Calculated properties

According to LDA, Cu1 Hf2 In1 O6 [P4/mmm, no. 123] (remark: doubtful: it includes the strain energy of another functional's geometry) has an E_form of -2.3 eV per atom.

At the PBEsol+D3 level, ordered Ga0.75Al0.25N [Pm, no. 6] (pressure: 5 GPa) shows a hole conductivity effective mass (directional harmonic mean) of 0.510 m0.

At the PBE level, Al3InN4 [Pm-3m] (at 9 GPa) shows an average electronic part of the relative permittivity of 5.777.

At the PBE level, Ba1 Bi1 Na1 O6 Zr1 [F-43m, no. 216] ((001) in-plane biaxial strain of +1.2%) (remark: doubtful) shows an effective mass of electrons of 0.34 m0.

According to PBEsol, Cu2 Ir1 Pt1 [R3m, no. 160] has a D_calc of 16.24 g cm⁻³, an average nearest-neighbor distance ⟨dNN⟩ of 2.556 Å, a unit-cell parameter a of 2.671 Å, a lattice parameter c of 25.53 Å and an average nearest-neighbor distance at the 12-coordinate Ir site of 2.682 Å.

At the PBE level, C1 N1 Nb1 Ti1 [P4/mmm, no. 123] (remark: doubtful: it includes the strain energy of another functional's geometry) shows an E_form of -1.1 eV per atom.

According to LDA, O1-NiO2 has a V/N of 9 Å³/atom.

At the PBE level, RbCdF3 [Pm-3m] (-1.5% biaxial strain in the (110) plane) (remark: doubtful) shows a hole conductivity effective mass (directional harmonic mean) of 0.994 m0.

According to EAM (force field), Ag5 Pt1 [P-3m1, no. 164] has a V/N of 16 Å³/atom.

According to r2SCAN, SnSi2O6 [C222] (remark: doubtful: it includes the strain energy of another functional's geometry) has an E_form of -2.5 eV per atom.

At the LDA level, O6 Ti1 Zr2 [Immm, no. 71] shows an E_form of -3.6 eV per atom.

According to revTPSS, B2 La1 S6 Sc1 [R-3, no. 148] has an E_form of -1.2 eV per atom.